Within HSE06 + spin-orbit coupling, hole transport in ordered Sr$_{0.2}$Ca$_{0.8}$Te in No. 139 is found to have a (PF/τ)_max (300 K) of 4.9 ×10¹⁰ W/(m K² s), a (PF/τ)_max (600 K) of 12 ×10¹⁰ W/(m K² s) and a (PF/τ)_max (900 K) of 20 ×10¹⁰ W/(m K² s).